Task: estimate the PBEsol result for Hg4S3Te (No. 6).
Answer: bulk modulus 53 GPa

Q: What does PBEsol+DMFT give for the manganese molybdenum nitride Mn2MoN (No. 187)?
A: The largest lasting moment of a d shell in the paramagnet is 1.044 μB, the largest instantaneous moment of a d shell is 2.305 μB and the mass enhancement of the quasiparticles is 2.130.